HISS gives a Si dangling bond (backed by three O) with added NH2 near the interface of SiO2 on Si0.5Ge0.5(001) strained to Si (in the amorphous SiO2, 3.2 Å away from interface 2) (remark: one site in one model; the site was built around H, so may be tight; a lower structure may be missing; its depth differs with its charge; not checked against measurements) a binding energy (positive if bound) relative to a free NH2 radical, charge 0 before and after of 5.09 eV, a binding energy (positive if bound) relative to a free NH2 radical, Fermi level at the VBM of Si0.5Ge0.5 of 5.09 eV, a NH2 binding energy vs. the free radical, positive when bound, E_F at Si0.5Ge0.5 mid-gap of 5.09 eV and a NH2 dissociation energy to the free NH2 radical, Fermi level at the conduction-band edge of Si0.5Ge0.5 of 5.09 eV.

PBEsol ΔSCF on r2SCAN+rVV10 geometries gives a Cl atom (bonded to Al, and to Ir of the surface) of intact adsorbed AlMeCl2 on Ir(111), with a quarter layer of O in fcc hollows (2×2) (coverage 0.98 per nm²) (remark: not checked against measurements; at best metastable, as a reacted form is lower) a core-level Cl 2p3/2 binding-energy shift (relative to Cl bonded to Al in gaseous AlMeCl2, after adding the adsorbate-free surface's work function) of -1.72 eV.

RPBE//rev-vdW-DF2 predicts that the reaction NH3* + O* → NH2* + OH* on Rh(111) precovered with 9.9 O per nm² (1.01 nm² cell) (remark: not checked against measurements; the layer rearranges into a higher form than its reference, and a lower one may exist; the search may have missed a lower arrangement of the layer) has a reaction energy relative to isolated adsorbed species, without coadsorbate interactions of 0.91 eV.

rev-vdW-DF2 predicts that an ordered monolayer of the carboxylic acid C5H10O2 (R-COOH → RCOO* + H*, R = butyl, H* on a surface anion) on bare hexagonal La2O3(0001) (remark: not checked against measurements; a small difference, which magnifies errors; at one density or more, includes a rearrangement of the surface) has a ΔE per added molecule (2.99 → 3.74 molecules/nm², ΔE < 0 favorable) of -2.5 eV and a ΔE per added molecule (3.74 → 4.99 molecules/nm², ΔE < 0 favorable) of -1.7 eV.

PBEsol (partly with r2SCAN force constants) + T-matrix and Boltzmann transport gives substitutional Cl on the N site (Cl_{N}) in c-boron nitride (neutral defects at 1e20 cm⁻³) (remark: the same calculation in r2SCAN missed its lab check; from a small supercell, whose images affect the defect strongly) a mean defect-induced phonon scattering rate at 3 THz of 0.31 ns⁻¹, a mean defect-induced phonon scattering rate at 4 THz of 1.1 ns⁻¹, a mean defect-induced phonon scattering rate at 6 THz of 7.6 ns⁻¹, a mean defect-induced phonon scattering rate at 8 THz of 44 ns⁻¹, a mean defect-induced phonon scattering rate at 12 THz of 300 ns⁻¹ and a mean defect-induced phonon scattering rate at 16 THz of 180 ns⁻¹.

HSE predicts that a Si vacancy near the Si4O5N2/Si(001) interface (depth 7.7 Å in Si (interface 1), site coordinated by 4 Si) (remark: one site in one model; this method missed its lab check) has an ε(-1/-2) − E_VBM, Si of 1.04 eV, a separation of the Si conduction-band bottom from the -1/-2 charge-state transition level, E_CBM − ε of 0.09 eV, a -1/-2 CTL referenced to the VBM of amorphous Si4O5N2 of 3.56 eV and a (-1/-2) charge transition level below the CBM of amorphous Si4O5N2 of 2.45 eV.

BEEF-vdW on rev-vdW-DF2 geometries gives an ordered monolayer of the carboxylic acid C8H8O2 (R-COOH → RCOO* + ½ H2, R = benzyl) on clean tantalum (110) surface (grafting density 3.72 molecules/nm², 2 per simulation cell) (remark: not checked against measurements; a carboxylate has bent over, and binds through its carbon too) a reaction energy per molecule relative to the uncoated surface and gas-phase molecules (negative = favorable) of -3.29 eV.

r2SCAN on r2SCAN+rVV10 geometries gives a surface O atom (bonded to H and Si, and to Ta of the adsorbate; donating an H bond to O; 0.1 Å below the adsorbate-free surface's top heavy atom) beside intact adsorbed TaF5 on Si(100)(2×1) with 0.5 ML OH and 0.5 ML H paired on each dimer, with OH confined to one side of the row (surface coverage 0.85 nm⁻²) (remark: the surface is metastable, as it has a lower form) a Bader effective charge of oxygen in the ground state of -1.45 e and a Bader charge on O in the core-hole state, including the charge of the hole of -0.93 e.

ωB97M-V/C-PCM//B3LYP-D4 gives the aqueous cleavage of the Si-O bond of SiH(SiH3)2-OH (a cluster model of silicon) by water (helped by H3PO4) (3 further explicit waters, etchant at 1 mol/L, associative path) (remark: this method missed its lab check) a Gibbs free energy of the reactant complex relative to the separated reactants at 25 °C of 14.8 kJ mol⁻¹, a G_rel of the Si–O bond-forming, H-transfer transition state TS1 (25 °C, zero at separated reactants) of 67.0 kJ mol⁻¹, a relative Gibbs energy of the intermediate adduct (25 °C, separated reactants taken as zero) of 62.4 kJ mol⁻¹ and a ΔG of the product complex vs. separated reactants (25 °C) of 25.6 kJ mol⁻¹.

r²SCAN gives an H atom (neighbours Ga at 1.58 Å (which has 4 O); nearest O at 2.46 and 2.54 Å) at an O vacancy holding one H (charge 0; as H on metal; the missing O was bonded to 3 Ga; nearest metals Ga at 1.8 Å, Ga at 2.1 Å, Ga at 2.1 Å, In at 3.2 Å and Ga at 3.4 Å) in amorphous indium gallium oxide with an atomic In:Ga ratio of 1:5 (remark: not checked against measurements; a learned potential made the glass; it may ionize in a larger cell; this form is never the stable one in HSE06) an isotropic ¹H HFCC of 75.9 MHz, a ¹H hyperfine interaction along the principal axis of weakest coupling of 73.5 MHz, a ¹H HFCC (intermediate-magnitude principal component) of 74.7 MHz and a ¹H hyperfine interaction along the principal axis of strongest coupling of 79.5 MHz.

GGA-PBEsol predicts that tetragonal Hf0.5Zr0.5O2 (P42/nmc) whose cation sites are 6.25% La and 6.25% Y and whose O sites are 3.12% vacant for charge compensation (zero pressure, one Hf14Zr14La2Y2O62 SQS) (remark: the same calculation in r2SCAN+rVV10 missed its lab check) has a mean static dielectric constant at fixed strain of 40.3, a smallest principal static relative permittivity, strain-clamped of 27.3, a middle eigenvalue of the static dielectric tensor at fixed strain of 43.5 and a largest principal static relative permittivity ε^S of 50.0.

DD-PBE0 on r2SCAN+rVV10 geometries predicts that rutile TiO2 with 1 C for Ti in 16 formula units (stress-free, space group Cm) (remark: not checked against measurements) has a calculated E_g of 3.28 eV.

r2SCAN with HSE06 band edges predicts that Nb on Pb's site in PbZrO3 [Pbam] (on the 4h site with 8 O neighbours at a mean 2.73 Å, with the pure elements as reservoirs) (remark: not checked against measurements) has an energy of defect formation with the Fermi level at the gap centre of -2.66 eV and a favored charge state for the Fermi level at the gap center of 3 e.

HSE predicts that substitutional N on the O site paired with an Y-site vacancy (N_{O}–V_{Y}) in cubic yttrium sesquioxide (charge -3, spin 1/2, on the Y site with 6 O at a mean 2.28 Å, about C1 symmetry, nucleus: Y with 5 O at 2.12 to 2.40 Å and 1 N at 2.31 Å, 2.31 Å from the atom with the most spin) (remark: the isotropic part lacks core polarization) has an A_iso(⁸⁹Y) of -0.28 MHz and a ⁸⁹Y dipolar hyperfine coupling constant T (A∥ = A_iso + 2T) of -1.75 MHz.

r2SCAN+rVV10//rev-vdW-DF2 predicts that the surface reaction CH3OH_ads → CH2OH_ads + H_ads on Mo(110) with 4.5 × 10¹⁴ cm⁻² of preadsorbed N(CH3)2 (supercell area of 1.12 nm²) (remark: the same calculation in rev-vdW-DF2 missed its lab check on clean surfaces' barriers; the layer rearranges into a higher form than its reference, and a lower one may exist) has an activation barrier relative to the adsorbed reactant of 0.68 eV, a reverse E_a relative to isolated adsorbed products of 1.28 eV and a transition-state energy referenced to the vapor-phase reactant of 0.31 eV.

r²SCAN gives a Si dangling bond (backed by two N and one O) with added O near the interface of Si2N2O on Si(001) (in the amorphous Si2N2O, 3.4 Å away from interface 2) (remark: one site in one model; the site was built around H, so may be tight; a lower structure may be missing; the passivant also bonds to other atoms; not checked against measurements) a ΔE_pass (molecular O2 reference, E_F at Si midgap, negative if exothermic) of -3.43 eV and an energy of passivation by H2O with release of H2 (exothermic if negative), Fermi level at mid-gap of silicon of -0.95 eV.